At the HSE06 level, Ni5Pt3Si4 [I-42m] shows a volume of 13.4 Å³/atom.
At the r2SCAN level, Al4Pt2Co [R-3m, rhombohedral] shows a volume of 14.6 Å³/atom.
At the MACE-MPA-0 (machine-learned potential) level, Zr8N3O2 [C2/m, monoclinic] shows a volume of 15.1 Å³/atom.
According to PET-MAD-S 1.6+D3(BJ) (machine-learned potential), ScYN2 [R-3m, rhombohedral] has a volume of 12.8 Å³/atom.
At the AM05 level, RbAg2AuSe2 [C2/m] shows a volume of 31.7 Å³/atom.
According to PET-OMat-S (machine-learned potential), Cd2Pd2Ba3 [Immm, orthorhombic] has a volume of 33.7 Å³/atom.
At the SevenNet-0 (machine-learned potential) level, B2 AlSc [Pm-3m, cubic] shows a volume of 19.4 Å³/atom.
At the PET-MAD-S 1.6+D3(BJ) (machine-learned potential) level, AuNaI3 [C2/m, monoclinic] shows a volume of 34.5 Å³/atom.
At the PBEsol level, Fr5HF4 [I4/m] shows a volume of 28.9 Å³/atom.
According to rigid-ion Morse (force field), ordered Sc2Si0.5Ge0.5O5 [I-4m2, tetragonal] has a volume of 12.8 Å³/atom.
According to SevenNet-0 (machine-learned potential), Nb2AgCuO6 [P2_1, monoclinic] has a volume of 12.1 Å³/atom.
At the PET-MAD-S 1.6 (machine-learned potential) level, Mg4SiGeSe8 [F-43m] shows a volume of 22.6 Å³/atom.